{"compound": "amorphous InGaZnO4 (cooled at 3 K/ps)", "system": "O vacancy (charge +1; the missing O was bonded to 2 In and 1 Zn; nearest metals Zn at 1.9 Å, In at 2.0 Å, In at 2.0 Å, Ga at 3.3 Å and Zn at 3.6 Å)", "method": "LAK on r2SCAN geometries", "remark": "not checked against measurements; a learned potential made the glass; this form is never the stable one in HSE06", "standard deviation of the full EPR spectrum due to In, Ga and H hyperfine splittings [mT]": 184.4, "standard deviation of the full EPR spectrum due to In, Ga and H hyperfine splittings excluding the largest-contributing nucleus [mT]": 122.5, "spin-density participation ratio normalised to a cell of about 170 atoms": 0.077}